{"compound": "half-monolayer Cl adsorbed in the fourfold hollows of Cu(100) (c(2×2) overlayer)", "system": "MoO2Cl2 adsorbed, 1.01 nm² cell, gas at 10 Pa", "method": "transition-state theory on optB88-vdW//r2SCAN+rVV10", "remark": "not checked against measurements", "log10 of the equilibrium site occupancy (fraction of sites) by the intact molecule at 250 °C, neglecting reactions": -8.5}
{"compound": "Si(110), with one H on each top Si atom", "system": "bis(cyclopentadienyl)ruthenium adsorbed, 1.25 nm² cell", "method": "r2SCAN+rVV10", "closest H···Si contact, H of the molecule to Si of the surface [angstrom]": 3.20}
{"compound": "bare Ir(111) surface", "system": "reaction RuCp2 → Ru(C5H5)* + C5H5* (RuCp2 = bis(cyclopentadienyl)ruthenium), 1.02 nm² cell, gas at 10 Pa", "method": "transition-state theory on rev-vdW-DF2//r2SCAN+rVV10", "remark": "this method missed its lab check on sticking probabilities; crowded by its periodic images; from a constrained structure, not a true saddle; the adsorbed molecule has a nearly broken bond; with estimated vibrations", "decadic logarithm of the rate coefficient in s⁻¹ for reaction out of the adsorbed state at 250 °C": -1.4}
{"compound": "bare W(110) surface", "system": "MoCl5 adsorbed on a full inhibitor layer of imidazole (bound by imidazole → C3H3N2* + ½ H2; 6.1 per nm²), less one molecule per cell,, 1.48 nm² cell, gas at 10 Pa", "method": "transition-state theory on optB88-vdW//r2SCAN+rVV10", "remark": "not checked against measurements; each molecule is taken to wait as the bound ion; the adsorbed precursor is ionized, so this holds only at about one per cell; the inhibitors move aside, over an unknown barrier; with estimated vibrations", "log10 of the equilibrium site occupancy (fraction of sites) by the intact molecule at 400 °C, neglecting reactions": 0.0}